First-principles data

Calculations on the (11-20) surface of PdHfO3 [R-3] (11.0 Å film) with PBEsol (remark: doubtful: the cells may differ in a second way, such as a distortion that only some of them made, so their differences needn't come from the stated change) yield an IP of 5.9 eV. With PBEsol, we obtain for the (100) facet of Ta2O5 (tantalum oxide) [Cmmm, No. 65] (thickness t = 7.7 Å) an IP of 6.5 eV.